Calculated properties

formula, symmetry, system, functional, electron affinity [eV], experimental value
ordered In0.75Al1.25O3, Ia-3d, "(110) surface plane, terminated by half a plane of Al over O, from the bulk band edges", r2SCAN, 4.36, -
SiTe2, I-42d, "(110) surface, ending in SiTe2 over SiTe2, from the bulk band edges", HSE06, 4.32, -
AgTiF6, P-1, "(10-1) surface plane, terminated by half a plane of Ag over F, from the bulk band edges", r2SCAN, 7.75, -
weberite-type La3TaO7, Cmcm, "(001) surface, ending in 2 O over LaTa, from the bulk band edges", r2SCAN, 2.11, -
21R-silicon carbide, R3m, "(01-12) surface plane, terminated by C over Si and C, from the bulk band edges", HSE06, 3.72, SiC (phase not stated): electron affinity 4 eV
AgCuCdSiTe4, I-4, "(001) surface, ending in half a plane of AgCu over 2 Te, from the bulk band edges", r2SCAN+rVV10, 3.96, -
ordered In0.75Al0.25Sb, I-42m, "(101) surface plane, terminated by In over Sb, from the bulk band edges", HSE06, 4.12, -
Ca2PtO4, Pbam, "(100) surface plane, terminated by O over O and Ca, from the bulk band edges", r2SCAN, 3.46, -
Fe(SeO3)F, P21/c, "(100) surface plane, terminated by O over FeO, from the bulk band edges", HSE06, 4.71, -
stannite Cu2CdSiTe4, I-42m, "(110) surface plane, terminated by half a plane of Cu over Te, from the bulk band edges", r2SCAN+rVV10, 4.28, -
rhombohedral barium cyanamide, -, "(41-50) surface plane, terminated by N over BaC (out of BaCN), half a plane of N, Ba, C, N (out of BaCN), BaC and N, from the bulk band edges", r2SCAN, 1.69, -
rubidium ozonide, P21/c, "(010) surface plane, terminated by O over O and Rb2O2, from the bulk band edges", HSE06, 3.08, -
Sr3Al2P4, C2/c, "(110) surface plane, terminated by Sr over P, from the bulk band edges", r2SCAN, 1.67, -
BaNi2S4, P21/m, "(001) surface plane, terminated by BaS over BaS, from the bulk band edges", HSE06, 3.13, -
Ti3Pt4Bi2Sb2, I-42m, "(001) surface, ending in half a plane of Pt over Sb, from the bulk band edges", r2SCAN, 3.76, -
SrNi2F6, P-31m, "(10-10) surface, ending in SrF2 over Ni, from the bulk band edges", HSE06, 0.51, -
ordered Mg0.25Hg0.75Se, I-42m, "(101) surface plane, terminated by half a plane of Hg over Se and Hg, from the bulk band edges", r2SCAN+rVV10, 5.86, -
Ba2HfTe2S2, I4/mmm, "(210) surface, ending in Ba2HfTe2S2 over Ba2HfTe2S2, from the bulk band edges", r2SCAN+rVV10, 4.31, -
BaMg2Ti2O7, Imm2, "(100) surface, ending in BaMg2Ti2O7 over BaMg2Ti2O7, from the bulk band edges", r2SCAN, 2.36, -
Ti2VO5, C2/c, "(100) surface plane, terminated by O over Ti, from the bulk band edges", HSE06, 3.72, -
ordered Mg0.5Zn0.5O, Pna21, "(010) surface plane, terminated by MgZnO2 over MgZnO2, pattern: 2 of 2 that end so, from the bulk band edges", HSE06, 3.03, -
MgNb2O4, Pbcm, "(011) surface, ending in half a plane of Nb over 2 O, MgNb, 2 O and Nb, from the bulk band edges", r2SCAN, 2.32, -
NaHF2, Pnnm, "(001) surface, ending in NaHF2 over NaHF2, from the bulk band edges", HSE06, 0.31, -
silver hexafluorotantalate, P42/mcm, "(001) surface plane, terminated by half a plane of Ag over 2 F, from the bulk band edges", r2SCAN, 3.43, -